| Compound | Symmetry | System | Functional | Remark | Result |
|---|---|---|---|---|---|
| reaction Co(tmeda)Cl* + Al(C2H5)3Cl* → Co(tmeda)(C2H5)Cl* + Al(C2H5)2Cl* on Al/Co-terminated CoAl(110) | - | tmeda: tetramethylethylenediamine | r2SCAN+rVV10//rev-vdW-DF2 | the same calculation in rev-vdW-DF2 missed its lab check; the energy of spin polarization is rev-vdW-DF2's; the program warned about an electronic state; may be too high, as its change with spin is borrowed; only an estimate, as no saddle converged; the slab's lower magnetic state isn't used | activation energy relative to the separately adsorbed reactants 2.39 eV |
| low-density amorphous InGaZnO4 (5.24 g/cm³) | - | Ga atom (with a share of the trapped electrons; neighbours O at 1.86, 1.89 and 1.95 Å; nearest metal Ga at 2.58 Å; 1.44 Å from the defect) at an O vacancy with one H 2.1 Å away (charge -1; as H on metal; the missing O was bonded to 2 Ga and 1 Zn; the metals nearest to the vacant site are Ga at 1.4 Å, Ga at 1.4 Å, Zn at 1.9 Å, Ga at 3.8 Å and In at 3.8 Å) | r²SCAN | such values missed their lab check; a learned potential made the glass; metals trap two of the electrons, and in HSE06 such forms are almost never as stable as charge +1 | ⁷¹Ga NMR quadrupolar coupling parameter C_Q -16.3 MHz; quadrupolar asymmetry 0.62 |
| rutile SnO2 | No. 136 | Zn on the Sn site (Zn_{Sn}), charge +2, spin 2, about C2v symmetry, nucleus: Sn with 6 O at 2.06 to 2.10 Å, 4.24 Å from the atom with the most spin, mean of 4 alike | HSE | a lower, rearranged state exists | Voronoi spin population of the atom 0.000 electrons; d contribution to the site's PAW-sphere spin magnetisation 0.001 electrons |
| near-interface Ge vacancy in SiO2/Si0.75Ge0.25(110) (Si0.75Ge0.25 pseudomorphic to Si) | - | 6.5 Å deep in Si0.75Ge0.25 from interface 2, site coordinated by 1 Ge and 3 Si | HISS | one site in one model; includes a wider rearrangement of the stack; the same calculation in HSE06 missed its lab check | Hubbard U of the defect level, U_eff, with q = -1 as the middle charge state 0.42 eV |